{"compound": "ClO4PSc4", "space_group": "No. 12", "method": "DFT-LDA", "remark": "doubtful", "hole eff. mass (directional harmonic avg.) [m_0]": 0.538}
{"compound": "rock-salt magnesium selenide", "method": "DFT-LDA", "hole eff. mass (directional harmonic avg.) [m_0]": 0.573}
{"compound": "Li2CaGeO4", "space_group": "I-42m", "system": "-1.5% biaxial strain in the (001) plane", "method": "DFT (PBE)", "hole eff. mass (directional harmonic avg.) [m_0]": 1.821, "energy relative to the unstrained structure [meV per atom]": 2.188, "average in-plane stress (tensile positive) [GPa]": -1.912}
{"compound": "orthorhombic CrVO4", "space_group": "Cmcm", "system": "-1.5% uniaxial strain along [001]", "method": "SCAN", "remark": "doubtful", "hole eff. mass (directional harmonic avg.) [m_0]": 2.055}
{"compound": "Ge2SiSn", "space_group": "No. 122", "method": "r2SCAN meta-GGA", "hole eff. mass (directional harmonic avg.) [m_0]": 0.097}
{"compound": "Ge2Sb2Se2Te3", "space_group": "No. 8", "method": "GLLB-SC", "hole eff. mass (directional harmonic avg.) [m_0]": 0.281}
{"compound": "Ge4PbSe3Te2", "space_group": "No. 160", "system": "under biaxial strain of -1.2% in the (0001) plane", "method": "DFT (PBEsol)", "remark": "doubtful: the gap is so narrow that the bands may be inverted", "hole eff. mass (directional harmonic avg.) [m_0]": 0.158}
{"compound": "Sn2O3 (ditin trioxide)", "space_group": "No. 14", "system": "fixed Pb2O3 cell", "method": "LAK", "hole eff. mass (directional harmonic avg.) [m_0]": 1.488}
{"compound": "InN2Sc", "space_group": "No. 31", "method": "DFT (PBEsol)", "hole eff. mass (directional harmonic avg.) [m_0]": 1.097, "Hill shear modulus [GPa]": 45.94, "E_VRH [GPa]": 124.3, "Poisson's ratio (Voigt–Reuss–Hill average)": 0.353, "v_L (polycrystal) [km s⁻¹]": 6.200}
{"compound": "Ba2O6TiZr", "space_group": "No. 225", "system": "5 GPa", "method": "DFT (PBE)", "remark": "doubtful", "hole eff. mass (directional harmonic avg.) [m_0]": 1.223}
{"compound": "GaTaO4 (gallium orthotantalate)", "space_group": "No. 1", "method": "DFT-LDA", "hole eff. mass (directional harmonic avg.) [m_0]": 1.923, "ΔE relative to the P3121 configuration [meV per atom]": -56.51}
{"compound": "Cd2TeSe", "space_group": "Cm", "method": "DFT (PBE)", "hole eff. mass (directional harmonic avg.) [m_0]": 0.150}
{"compound": "SnO2 (tin(IV) oxide)", "space_group": "No. 180", "method": "DFT-LDA", "remark": "doubtful", "hole eff. mass (directional harmonic avg.) [m_0]": 6.095}
{"compound": "AlInSb2", "space_group": "No. 115", "system": "under uniaxial strain of +1% in the [100] direction, other dimensions fixed", "method": "DFT (PBE)", "remark": "doubtful: the gap is so narrow that the bands may be inverted", "hole eff. mass (directional harmonic avg.) [m_0]": 0.049}
{"compound": "BaCaO6Ti2", "space_group": "No. 44", "method": "DFT (PBE)", "remark": "doubtful", "hole eff. mass (directional harmonic avg.) [m_0]": 1.413}
{"compound": "Mg2S3SeZn2", "space_group": "No. 38", "system": "under biaxial strain of +2% in the (100) plane", "method": "DFT (PBE)", "hole eff. mass (directional harmonic avg.) [m_0]": 0.503, "energy relative to the unstrained structure [meV per atom]": 5.887, "average in-plane stress (tensile positive) [GPa]": 2.163}
{"compound": "hexagonal La2O2S", "space_group": "P-3m1", "system": "+1.2% biaxial strain in the (10-10) plane", "method": "DFT (PBE)", "hole eff. mass (directional harmonic avg.) [m_0]": 1.471, "energy relative to the unstrained structure [meV per atom]": 3.060, "average in-plane stress (tensile positive) [GPa]": 1.929}
{"compound": "BiKO6Sn2", "space_group": "No. 38", "method": "DFT-LDA", "hole eff. mass (directional harmonic avg.) [m_0]": 1.633}
{"compound": "Al2LaO6Y", "space_group": "No. 121", "method": "BLYP", "remark": "doubtful", "hole eff. mass (directional harmonic avg.) [m_0]": 1.188}
{"compound": "Al2BN3", "space_group": "No. 156", "method": "DFT-LDA", "hole eff. mass (directional harmonic avg.) [m_0]": 0.832}
{"compound": "Na2O (sodium monoxide)", "space_group": "No. 62", "system": "ε_[100] = +3%, uniaxial", "method": "DFT-LDA", "remark": "doubtful", "hole eff. mass (directional harmonic avg.) [m_0]": 0.987}
{"compound": "CdSnO3", "space_group": "C2/m", "method": "DFT (PBEsol)", "remark": "doubtful", "hole eff. mass (directional harmonic avg.) [m_0]": 2.643}
{"compound": "AlBaHSi", "space_group": "No. 156", "method": "LDA (VWN)", "remark": "doubtful", "hole eff. mass (directional harmonic avg.) [m_0]": 0.697}
{"compound": "CsF2Na", "space_group": "No. 123", "method": "PBE+D3", "remark": "doubtful", "hole eff. mass (directional harmonic avg.) [m_0]": 1.450}
{"compound": "BaO6PbTi2", "space_group": "No. 123", "system": "fixed BaPbSn2O6 cell", "method": "DFT (PBEsol)", "remark": "doubtful", "hole eff. mass (directional harmonic avg.) [m_0]": 1.570}
{"compound": "Mg3SeTe2", "space_group": "No. 164", "method": "r2SCAN meta-GGA", "hole eff. mass (directional harmonic avg.) [m_0]": 0.372}
{"compound": "AlAs4Ga2In", "space_group": "No. 8", "method": "TPSS", "hole eff. mass (directional harmonic avg.) [m_0]": 0.072}
{"compound": "AlN2Sc", "space_group": "No. 123", "system": "under biaxial strain of +0.8% in the (110) plane", "method": "DFT (PBEsol)", "hole eff. mass (directional harmonic avg.) [m_0]": 0.264, "energy relative to the unstrained structure [meV per atom]": 1.710, "average in-plane stress (tensile positive) [GPa]": 3.569}
{"compound": "Br12Cs4GeSn", "space_group": "No. 166", "system": "+1.12% [1-100]/[0001] shear strain", "method": "DFT (PBEsol)", "remark": "doubtful", "hole eff. mass (directional harmonic avg.) [m_0]": 1.235}
{"compound": "AlGaO3", "space_group": "No. 160", "method": "r2SCAN meta-GGA", "hole eff. mass (directional harmonic avg.) [m_0]": 0.831}
{"compound": "AlInN6Sc3Y", "space_group": "No. 25", "method": "DFT (PBEsol)", "hole eff. mass (directional harmonic avg.) [m_0]": 0.441}
{"compound": "Hf3ZrO8", "space_group": "P-4m2", "system": "+2.4% biaxial strain in the (001) plane, other dimensions held", "method": "MS2", "remark": "doubtful", "hole eff. mass (directional harmonic avg.) [m_0]": 1.415}